DFT results

At the DFT-r2SCAN level, spinel zinc gallate (+3% strain applied along the [110] axis) shows a calculated minimum direct band gap of 3.218 eV. At the DFT-HSE06 level, TiIrZnAl (F$\bar{4}$3m, #216) (-1% strain applied along the [111] axis) shows a calculated minimum direct band gap of 1.427 eV. At the DFT-HSE06 level, CuAl$_3$P$_2$Se$_2$ (P$\bar{4}$m2, #115) (-1% biaxial strain parallel to (001)) shows a calculated minimum direct band gap of 1.971 eV. According to DFT-PBEsol, scheelite-type calcium tungstate has a calculated minimum direct band gap of 4.094 eV. At the ωB97X level, HgGa$_2$S$_2$Se$_2$ (C2, #5) (applied [100]–[010] shear of +1.5%) shows a calculated minimum direct band gap of 6.411 eV. According to HISS+SOC, Cu$_4$TiS$_4$ (I$\bar{4}$2m, #121) has a calculated minimum direct band gap of 3.049 eV. According to r2SCAN+D3(BJ)-ATM, Ba$_2$SrO$_3$ (Immm, #71) (+3% axial strain along [010] at fixed cross-section) has a calculated minimum direct band gap of 2.838 eV. According to DD-r2SCANH, ZnSiN$_2$ (zinc silicon nitride) (R3m, #160) (applied [1$\bar{1}$00]–[0001] shear of +2.25%) has a calculated minimum direct band gap of 2.383 eV. According to SCAN, ZnAlAsS (R3m, #160) (-3.6% biaxial strain parallel to (0001)) has a calculated minimum direct band gap of 1.702 eV. According to rev-vdW-DF2, ZrS2 (R-3m) (at 2 GPa) has a calculated minimum direct band gap of 1.353 eV. At the SG4 level, Ga$_2$Al$_2$As$_3$Sb (C2, #5) shows a calculated minimum direct band gap of 0.732 eV. At the r2SCAN+D3(BJ)+SOC level, SiSn (P63mc) (-1% biaxial strain in the (0001) plane) shows a calculated minimum direct band gap of 0.738 eV.